First-principles data

Within r²SCAN, the 11 O atoms (those within 4 Å of the defect) at an O vacancy (charge 0; the missing O was bonded to 2 In, 1 Ga and 1 Zn; nearest metals In at 2.1 Å, Zn at 2.2 Å, In at 2.3 Å, Ga at 2.4 Å and Zn at 3.3 Å) in a-InGaZnO4 (remark: not checked against measurements; a learned potential made the glass) is found to have a mean O 1s binding energy shift in the initial-state approximation, relative to the same atoms without the defect of 0.11 eV.